First-principles data

At the r2SCAN with half a core hole level, an O atom (neighbours Ga at 1.84 Å (which has 5 O), Ga at 1.88 Å (5 O), In at 2.04 Å (5 O)) in amorphous In-Ga-O with In:Ga = 1:2 (pristine, quenched model 1, 1 eV broadening, energies calibrated against the measured ZnO peak) (remark: such values missed their lab check; a learned potential made the glass) shows an O K-edge absorption onset at a cross section of 0.25 Mb of 531.96 eV, a center of mass of the O K-edge XAS spectrum between 528 and 548 eV of 539.67 eV, an energy position of peak 1 of 3 in the O K-edge X-ray absorption near-edge structure of 533.5 eV, an O K-edge absorption peak energy (2nd of 3 peaks) of 540.7 eV and a hν at O K-edge XAS peak 3 of 3 of 544.7 eV.

At the RPBE on r2SCAN+rVV10 geometries level, tetragonal (P4mm) BaTiO3(001) sandwiched between short-circuited Fe(001) electrodes (16 cation planes thick, ending in TiO2 below and BaO above, bcc Fe strained to fit the film, abrupt single-domain model, polarized away from the top interface, reached by spontaneous reversal from the opposite polarity) (remark: not checked against measurements; carriers spilled into the film in r2SCAN+rVV10, so barriers and fields reflect a pinned band edge, not the interface) shows an out-of-plane electric field E_z inside the film (negative if antiparallel to P) of -0.2 MV/cm.

According to r2SCAN meta-GGA, a germanium vacancy close to the interface between SiO2 and Si0.75Ge0.25(110) strained to the Si lattice constant (at a depth of 6.8 Å in the Si0.75Ge0.25 from interface 1, with 1 Ge + 3 Si as nearest neighbors) (remark: one site in one model; a nearby site is lower; a lower state of another sort isn't counted; the same calculation in HSE06 missed its lab check) has a U_eff = E(q+1) + E(q−1) − 2E(q) at q = -1 of 0.06 eV.

According to r2SCAN ΔSCF on r2SCAN+rVV10 geometries, a C atom (bonded to 3 H and C) of intact adsorbed acetic acid on OH-terminated m-HfO2(001) (7.6 bridging OH nm⁻²) (surface coverage 0.95 nm⁻²) (remark: its lab check passed, but had no case like this; at best metastable, as a reacted form is lower) has a C 1s binding energy (referenced to the vacuum level of the adsorbate-free surface, calibrated to one measured line) of 291.17 eV.

According to DFT (PBEsol), perovskite SrHfO3 with 1 Bi and 1 Li both substituting for Sr per 8 formula units (most stable configuration found, stress-free, Pm symmetry) (remark: not checked against measurements) has a softest optical mode frequency at Γ (40 atoms per cell, LO-TO splitting not included) of 30 cm-1 and a highest Γ-point optical phonon frequency (40-atom cell, without LO-TO splitting) of 810 cm-1.

At the HSE06 hybrid DFT level, the beryllium–vacancy complex (Be_Ga–V_Ga) in wurtzite GaN (#186) (μ_tot(q = +2) = 2 μB, μ_tot(q = +1) = 1 μB) (remark: the same atoms are lower as another defect) shows a ΔQ (+2/+1) of 1.99 amu^½ Å and a largest shift in atomic position between the relaxed +2 and +1 charge states of 0.20 Å.

At the DD-PBE0 on HSE06 geometries level, Ca on Al's site next to Zn on Al's site in wurtzite AlN (P63mc) (charge 0, spin 1, about C1 symmetry, nucleus: Ca with 5 N at 2.17 to 2.82 Å, part of the defect, 2.23 Å from the atom with the most spin) (remark: the isotropic part lacks core polarization) shows an isotropic ⁴³Ca hyperfine coupling a of -17.7 MHz and an anisotropic ⁴³Ca hyperfine constant b (A∥ = a + 2b) of -3.45 MHz.

According to optB88-vdW on rev-vdW-DF2 geometries, an ordered monolayer of the carboxylic acid C12H25NO2 (R-COOH → RCOO* + ½ H2, R = 11-aminoundecyl) on bare RuAl(110) (3.99 molecules per nm², 1 per cell) (remark: not checked against measurements; r2SCAN+rVV10's magnetism here may be an artefact; noisy by about 0.05 eV) has a substrate work function before coating of 4.91 eV.

According to r2SCAN+rVV10, layered hexagonal phase of GaN containing magnesium at 16.7% and tantalum at 8.33% of the cation sites, constrained to stay flat (fully relaxed Ga36Mg8Ta4N48 supercell, one special quasi-random structure) (remark: not checked against measurements) has a unit-cell parameter a of 3.385 Å and a cell parameter c of 4.540 Å.

At the r2SCAN meta-GGA level, an O atom (bonded to 2 Ga and 1 Zn; 2.79 Å from the defect) at an O vacancy holding one H (charge -1; as H on metal; the missing O was bonded to 1 Ga and 3 Zn; nearest metals Zn at 1.9 Å, Zn at 2.0 Å, Ga at 2.1 Å, Zn at 2.7 Å and Ga at 2.8 Å) in a-InGaZnO (In:Ga:Zn = 1:3:6) (remark: not checked against measurements; a learned potential made the glass; metals trap two of the electrons, and in HSE06 such forms are almost never as stable as charge +1; without the cell's charged background, about 0.2 eV higher per unit of positive charge; with the core hole its sign may differ) shows an initial-state O 1s core-level shift (CLS) from the mean O binding energy in the defect-free film of 0.19 eV and a change in the atom's initial-state O 1s binding energy on introducing the defect of -0.04 eV.

At the HSE06 hybrid DFT level, Be on Zn's site in Zn2SnO4 (P4122) (on the 4a site with 6 O neighbours at a mean 2.13 Å) (remark: a charge may not be stable; the host's gap may be too narrow) shows a trap level E_t − E_v (0/+) of 0.44 eV and a trap depth E_c − E_t (0/+) of 2.87 eV.

According to BEEF-vdW on rev-vdW-DF2 geometries, an ordered monolayer of the thiol C6H6S (R-SH → RS* + H*, R = phenyl, H* on a surface anion) on pristine (110) surface of rutile SnO2 (coverage 2.33 molecules nm⁻², 1 per surface cell) (remark: this kind of calculation missed its lab check; sensitive to the slab's thickness; such changes were mostly too negative) has a ΔΦ (vacuum level shift, no band bending) of -1.08 eV.